Calculated properties

With DFT-r2SCAN, we obtain for glassy Si0.65Y0.35O0.97N0.57 (remark: a learned potential made the glass) a form. energy of -2.475 eV/atom.

Calculations on glassy Al0.41Si0.41Ta0.18O0.98N0.6 with DFT-r2SCAN (remark: a learned potential made the glass) yield a form. energy of -2.212 eV/atom.

With DFT-r2SCAN, we obtain for glassy SiO2-MgO-La2O3-Al2O3 (molar ratio 46.7:33.5:10.2:9.6) (remark: a learned potential made the glass) a form. energy of -3.118 eV/atom.

With DFT-r2SCAN, we obtain for glassy Si0.39Al0.32Sc0.21La0.08O1.43N0.18 (remark: a learned potential made the glass) a form. energy of -2.982 eV/atom.

Calculations on amorphous La56Si44 oxynitride with 11% N with DFT-r2SCAN (remark: a learned potential made the glass) yield a form. energy of -3.189 eV/atom.

With DFT-r2SCAN, we obtain for amorphous La46Si41Sr8Y5 oxynitride with 15% N (remark: a learned potential made the glass) a form. energy of -3.081 eV/atom.

Calculations on glassy SiO2-MgO (molar ratio 68:32) with DFT-r2SCAN (remark: a learned potential made the glass) yield a form. energy of -2.908 eV/atom.

With r²SCAN+D3, we obtain for glassy Se64.8Ge21S14.2 (remark: a learned potential made the glass) a form. energy of -0.111 eV/atom.

With DFT-r2SCAN, we obtain for glassy SiO2-Ta2O5-Y2O3 (molar ratio 86.4:9.7:4) (remark: a learned potential made the glass) a form. energy of -2.958 eV/atom.

Calculations on amorphous Si$_{0.57}$Sc$_{0.23}$Al$_{0.11}$La$_{0.09}$O$_{1.066}$N$_{0.479}$ with DFT-r2SCAN (remark: a learned potential made the glass) yield a form. energy of -2.569 eV/atom.

With r²SCAN+D3, we obtain for glassy Te72Si17As11 (remark: a learned potential made the glass) a form. energy of 0.062 eV/atom.

With r²SCAN+D3, we obtain for glassy S60.3Ge24Ga9Se6.7 (remark: a learned potential made the glass) a form. energy of -0.329 eV/atom.